{"formula": "MnCl2(10-14)", "case": "top Mn atom (originally bonded to 5 Cl) carrying 2 PEt3, in-plane supercell area: 1.58 nm2", "xc": "r2SCAN+rVV10", "remark": "a state may be metastable", "Bader charge of the Mn atom [e]": 1.29, "total Bader charge of the ligands [e]": 0.26, "outward displacement of the Mn atom [Å]": 1.44, "length of the Mn atom's shortest bond to the surface [Å]": 2.40, "number of the Mn atom's remaining bonds to the surface": 2}
{"formula": "Pb2ZrTiO6", "sg": "R3m", "case": "Mn on Ti's site", "xc": "r2SCAN", "Bader charge of the Mn atom (defect charge +3) [e]": 2.10, "Bader charge of the Mn atom (defect charge 0) [e]": 2.02, "Bader charge of the Mn atom (defect charge -1) [e]": 1.84, "Bader charge of the Mn atom (defect charge -2) [e]": 1.54}